DFT results

When ZrNi4Zn8 in I4/mmm is calculated with DFT-r2SCAN, the volume is 13.3 Å³/atom.
When orthorhombic HfTiZn2In in Amm2, no. 38 is calculated with DFT-r2SCAN, the volume is 17.5 Å³/atom.
When LaAcIn2Se4 in P2/m is calculated with r2SCAN+rVV10, the volume is 32.4 Å³/atom.
When tetragonal MoFeNiPt in I-4m2, no. 119 is calculated with DFT-r2SCAN, the volume is 13.2 Å³/atom.
We ran DFT-r2SCAN on cubic YFe4Al in F-43m, no. 216 and found that its volume is 15.0 Å³/atom.
When monoclinic RbBaTaS4 in P2_1/m, no. 11 is calculated with r2SCAN+rVV10, the volume is 30.8 Å³/atom.
When YMn6AlGe5 in P-6m2 is calculated with DFT-r2SCAN, the volume is 15.2 Å³/atom.
We ran DFT-r2SCAN on orthorhombic Y3IrB7 in Cmcm, no. 63 and found that its volume is 11.7 Å³/atom.
We ran r2SCAN+rVV10 on hexagonal BaZn3Sb3 in P6_3/m, no. 176 and found that its volume is 30.6 Å³/atom.
We ran r2SCAN+U on monoclinic SrCa5Mn4Ga2O16 in Pm, no. 6 and found that its volume is 11.7 Å³/atom.
When monoclinic Sc6CN2S3 in C2/m, no. 12 is calculated with DFT-r2SCAN, the volume is 14.6 Å³/atom.
We ran DFT-r2SCAN on cubic Ti4Ni2C in Fd-3m, no. 227 and found that its volume is 13.1 Å³/atom.